Computed values

HSE06@PBE run on rutile MgF2 [P42/mnm], at a pressure of 2.5 GPa finished: calculated smallest direct gap = 9.603 eV [measured: MgF2 (P42/mnm) at ambient pressure: band gap 12.0 eV]
PBE+D4 run on sphalerite (ZnS), under +3.6% shear between [001] and [110] finished: calculated smallest direct gap = 2.002 eV [measured: unstrained ZnS (sphalerite, F-43m): band gap 3.6 eV (at Γ)]